Computed values

KLiCu2Br4 (space group I222) | hybrid DFT (HSE06) | unit cell dimension a 6.824 Å | cell parameter along the b axis 8.049 Å | unit-cell edge length c 8.582 Å | theoretical density 3.472 g/cm³ | average nearest-neighbor distance 2.472 Å | shortest interatomic distance 2.283 Å
ZnSbI (space group No. 63), $\mathrm{Zn_{i}}^{×}$ defect, 30-atom cell, chemical potentials of the pure elements | r²SCAN+D3(BJ) | defect formation energy 1.60 eV
HfTiSi$_2$O$_8$ (space group No. 71), (001) facet, thickness t = 9.6 Å | DFT (LDA) | CBM depth below vacuum 6.48 eV
Rh$_6$NiPt (space group No. 65) | DFT-PBEsol (remark: doubtful: it relaxed to a cell whose proportions differ from the given one's by over 8%) | volume per atom 13.4 A^3/atom
Rb$_2$As$_3$ (space group No. 69) | hybrid DFT (HSE06) | calculated maximum gap around the Fermi energy 0.933 eV | calculated ε(lowest unoccupied) − ε(highest occupied) 0.933 eV
B1 HfN | MACE-MPA-0 (machine-learned potential) | K$_0$ 283 GPa; vs experiment: bulk modulus 306 GPa (rock salt, from single-crystal elastic constants)
HgGa$_2$S$_2$Se$_2$ (space group No. 5) | vdW-DF3-opt2 | Voigt–Reuss–Hill shear modulus 20.87 GPa | isotropic Young's modulus in the Voigt–Reuss–Hill (VRH) scheme 53.31 GPa | ν$_H$ 0.277
YHf$_2$Zr$_3$N$_6$ (space group No. 2) | hybrid DFT (HSE06) | mean density of states in a window of roughly ±0.4 eV centred on E$_F$ 0.258 states/eV per atom
CaIrO$_3$ (space group No. 148), (0001) facet, thickness t = 9.7 Å | optB88-vdW | mean density of states in a window of roughly ±0.2 eV centred on E$_F$ 0.516 states/eV per atom | near-E$_F$ spin polarization -73.31 % | max. atomic spin moment m$_s$ 0.583 μ_B
HfCo$_8$ (space group No. 139), $\mathrm{Ni_{Co}}$ defect (next to 10 Co and 2 Hf), 1 out of 24 | PET-OMat-S (machine-learned potential) | substitutional energy -0.10 eV
Mo$_5$Ge$_3$C (space group No. 193), $\mathrm{V_{Ge}}^{×}$ defect, 36-atom cell, chemical potentials of the pure elements | DFT-PBEsol | defect formation energy 2.59 eV
BeCuGaSe$_3$ (space group No. 8) | TASK (remark: doubtful) | direction-averaged hole mass m$_h$ (harmonic mean) 1.006 m_0